First-principles data

Formula	Case	Theory	Remark	IIR per cell (E ⊥ surface) [km/mol]
clean Si(001)-(2×1) surface	band of the symmetric Ge-H stretch of GeH3 bonded to Ge (one mode per cell) at the reacting site after the step GeH4(g) → GeH3* + H* (at neighbouring atoms of two dimers in one row (bare Ge and bare Ge)), 2.4 nm² cell	r2SCAN+rVV10	not checked against measurements; this method's intensities are noisy on Si and Ge, and weak ones by twofold or more; the product may have lower forms	20